First-principles data

amorphous In-Ga-Zn oxide (In:Ga:Zn = 2:1:3), Zn atom (bonded to 5 O; 3.39 Å from the defect) at an O vacancy holding one H (charge +1; as H on metal; the missing O was bonded to 2 In and 1 Ga; nearest metals In at 2.1 Å, In at 2.3 Å, Ga at 2.7 Å, Zn at 3.0 Å and Ga at 3.2 Å) by HSE06 on r2SCAN geometries (remark: such values missed their lab check; a learned potential made the glass; includes a lasting rearrangement of the glass) => ⁶⁷Zn NMR quadrupolar coupling parameter C_Q 11.4 MHz
amorphous Ga-Zn oxide (Ga:Zn = 1:5), Zn atom (bonded to 4 O; 3.75 Å from the defect) at an O vacancy holding one H (charge +1; as H on metal; the missing O was bonded to 1 Ga and 2 Zn; nearest metals Ga at 1.8 Å, Zn at 1.9 Å, Zn at 2.4 Å, Zn at 3.3 Å and Zn at 3.6 Å) by LAK on r2SCAN geometries (remark: such values missed their lab check; a learned potential made the glass) => ⁶⁷Zn NMR quadrupolar coupling parameter C_Q 27.1 MHz